crystal; space group; case; functional; E_f [eV]
TiTaNb2C3; R3m; neutral Ta antisite on the Ti site, 28-atom supercell, referenced to the pure elements; GGA-PBEsol; 0.26